Calculated properties

WMo6 [#139] by r²SCAN -> ε2^inter(0.5 eV) 17, ε2^inter(0.75 eV) 20, ε2^inter(1 eV) 20, ε2^inter(1.25 eV) 19, ε2^inter(1.5 eV) 21, ε2^inter(2 eV) 30
Ba8Pt3S [R-3m] by r2SCAN+rVV10 -> B0 16 GPa
ScMg6Ag [#187] by r²SCAN -> 3d orbital population per Sc atom (occupied states) 2.3, centroid of the occupied Sc 3d PDOS (EF = 0) -1.02 eV, 4d orbital population per Ag atom (occupied states) 9.9, centroid of the occupied Ag 4d PDOS (EF = 0) -5.04 eV
Ta3NbW2 [P4/mmm] by r²SCAN -> C11 330 GPa, C12 185 GPa, C13 173 GPa, C33 319 GPa, C44 54.3 GPa, C66 46.3 GPa